Within r2SCAN+rVV10, the band of the rock of CH3 bonded to N (mixed with the rock of CH3 bonded to C; rock of CH2 bonded to C and N; the lower in wavenumber of 2 such; 4 modes per cell) at the reacting site before the step (O)2Hf(NEtMe)2* + H2O → (O)2Hf(NEtMe)(OH)* + HNEtMe (earlier: Hf(NEtMe)4 binds at O-H and loses NEtMe as HNEtMe, then the grafted group loses NEtMe as HNEtMe to another O-H) on amorphous SiO2 surface carrying 4.1 × 10¹⁴ OH/cm² (1.5 nm² cell) (remark: such values missed their lab check in r2SCAN+rVV10; one small patch, and a learned potential made the glass) is found to have an intensity-weighted band centre (harmonic) of 1140 cm⁻¹ and a vibrational wavenumber in the harmonic approximation with hydrogen exchanged for deuterium of 914 cm⁻¹.